Simulation summary

crystal & symmetry & system & functional & remark & γ$_{surf}$ [J/m^2] \\
\hline
Sc$_6$Os$_7$Al$_8$Si$_8$ & Fm$\bar{3}$m & (1 0 0) facet & r2SCAN meta-GGA & - & 1.8 \\
chalcopyrite ZnGeSb2 & I-42d & (211) surface & r2SCAN+rVV10 & - & 0.7 \\
perovskite sodium antimonate & Pnma & (1 0 1) facet & r2SCAN meta-GGA & may be polar & 1.6 \\
thorium sesquiselenide & P$\bar{4}$m2 & (1 0 2) facet & r2SCAN meta-GGA & - & 0.6 \\
LiSr$_2$HgSnBi & P3m1 & (10$\bar{1}$1) facet & r2SCAN meta-GGA & - & 0.7 \\
Mn$_2$GaGe & P4/mmm & (1 0 1) facet & r2SCAN meta-GGA & - & 1.1 \\
Mn$_2$CoSi & P4/nmm & (0 0 1) facet & r2SCAN meta-GGA & - & 1.7 \\
HgReCl6 & R-3 & (01-12) surface & r2SCAN+rVV10 & - & 0.3 \\